Simulation summary

formula	symmetry	case	functional	remark	Q (V_Ni mechanism, equilibrium, Ni-rich, from the most stable site) [eV]	Al-rich equilibrium activation enthalpy of diffusion via V_Ni, with its most stable site as the zero of energy [eV]
NiAl (nickel monoaluminide)	Pm-3m, #221	Ir solute, rich limits set by the pure elements or spontaneous vacancies, ignoring other compounds	r²SCAN	this method missed its lab check	4.54	3.48
Ni2Al3	P-3m1	dissolved Os, rich limits set by the pure elements or spontaneous vacancies, ignoring other compounds	optB86b-vdW on r²SCAN geometries	the same calculation in r2SCAN missed its lab check	4.71	3.17